DFT results

GGA-PBEsol predicts that the (11-20) surface of HfZrB4 (P6/mmm) (7.9 Å film) has a surface formation energy of 3.89 J m⁻². r2SCAN+rVV10 gives the (010) surface of orthorhombic BaHOBr (#62) (4.3 Å thick film) a conduction band minimum below the vacuum level of 1.91 eV. GGA-PBEsol predicts that Sr_Hf (4-fold site) in tetragonal Hf3Ge2 (#127) (1 out of 18) has a ΔE_sub of 2.89 eV. PBEsol+DMFT predicts that a (001)-oriented slab of VFe2Pt2 (~8 Å thick ({110} of the parent tetragonal lattice), outermost Pt replaced by Pd) has a largest local d moment surviving at long times in the paramagnet of 2.374 μ_B and a maximum instantaneous local moment of a d shell of 2.665 μ_B. HISS gives the (110) surface of cubic V3W (#225) (6.4 Å thick film) an electronic density of states near the Fermi level (within about 0.2 eV) of 0.874 states/eV per atom. r²SCAN gives triclinic K4PdP2S8 (#2) a calculated largest energy gap near the Fermi level of 1.940 eV and a calculated HOMO-LUMO energy gap ΔEHL of 1.940 eV. r²SCAN gives monoclinic RuCuO4 (#14) a min. internuclear distance of 1.861 Å. MEAM (force field) gives Mn6Fe3Co2Ni (Cm) a Voigt–Reuss–Hill shear modulus of 49.48 GPa, a Young's modulus (Voigt–Reuss–Hill average) of 134.9 GPa, an ω_max(Γ) of the simulation cell of 260.6 1/cm, a formation energy referenced to the Cm phases of Mn2FeNi and Mn2FeCo of 0.001 meV/atom, a ν_VRH of 0.363 and a longitudinal sound speed in the polycrystalline material of 5.394 km/s. r2SCAN+D3(BJ)-ATM gives a neutral N vacancy in Zr3InCN (P-3m1) (36-atom cell, from the pure elements) a formation enthalpy of 3.79 eV. MACE-MPA-0+D3(BJ) (machine-learned potential) predicts that rhombohedral MgCd4Te5 (#160) has an atomic volume of 34.7 Å^3/atom. GGA-PBEsol predicts that rhombohedral NiAg2Cu4 (#160) has an electronic density of states near the Fermi level (within about 0.2 eV) of 0.462 states/eV per atom. BEEF-vdW predicts that a two-dimensional crystal of monoclinic W2S3Te (#12) (4L) has an orientationally averaged effective hole mass (harmonic average) of 0.711 mₑ. DFT-LDA gives the (010) surface of monoclinic Cd4HgSeTe4 (#8) (9.1 Å thick film) a VBM depth below vacuum of 5.46 eV. r2SCAN+rVV10+SOC gives the (11-20) surface of trigonal KLi2LuSb2 (#164) (4.6 Å thick film) (remark: doubtful: it includes the strain energy of another functional's geometry) a surface formation energy of 0.62 J m⁻². r²SCAN predicts that Cr_V in monoclinic Nb2V2C3 (#12) (Cr doping level: 10%) has a cell length a of 10.38 Å, a b-axis length of 3.071 Å, a c-axis length of 5.213 Å, an average distance from the dopant site to its 4 nearest neighbors of 1.986 Å and a volume change per atom of -0.336 %. SevenNet-0 (machine-learned potential) gives the (010) surface of orthorhombic MgYRh (#62) (8.1 Å thick film) a surface formation energy of 1.00 J m⁻². GGA-PBEsol gives a neutral Nb vacancy (next to 8 Nb) in TiTa2Nb5 (I4/mmm) (32-atom cell) an electronic density of states near the Fermi level (within about 0.4 eV) of 1.459 states/eV per atom. GGA-PBEsol predicts that the (110) surface of tetragonal AuGeP2 (#122) (9.8 Å thick film) has a work function Φ of 5.07 eV. GGA-PBEsol predicts that tetragonal Mn4Al3Zn (#139) has a magnetic moment per atom of 1.20 Bohr magnetons per atom. WC gives SrAu2Al2 (P4/nmm) an electronic density of states near the Fermi level (within about 0.2 eV) of 0.434 states/eV per atom. HSE predicts that triclinic BaSiTe3 (#2) has a formation enthalpy of -0.87 eV/atom. MACE-MPA-0 (machine-learned potential) gives VMoO5 (Cm) a bulk modulus of 89 GPa. r²SCAN gives Al substituting for Si (next to 2 Hf, 2 Mo and 2 Pt) in HfMoPt4Si6 (Pm) (1 in 12) a ΔE_sub of 0.48 eV. r2SCAN+D4 predicts that As substituting for Te (site 3 of 7) in Cd3Zn4Te7 (P1) (1 in 14) (remark: doubtful: it includes the strain energy of another functional's geometry) has a ΔE_sub of 1.41 eV.